{"formula": "ruthenium (0001) surface with a quarter monolayer of oxygen adsorbed at hcp sites in a (2×2) pattern", "case": "reaction AlMe3 → AlMe2* + Me* (dissociative adsorption), A = 1.01 nm² per surface cell", "xc": "r²SCAN+rVV10", "remark": "not checked against measurements", "reaction energy (from the separated reactants to the product) [eV]": -2.34}
{"formula": "reaction MoCp2Cl2* + Al(CH3)3* → MoCp2Cl* + Al(CH3)3Cl* on Mo(110)", "xc": "r²SCAN+rVV10//rev-vdW-DF2", "remark": "this method puts whole depositions too far uphill; a pose with a barely broken bond is lower", "reaction energy (each species adsorbed separately) [eV]": -2.10}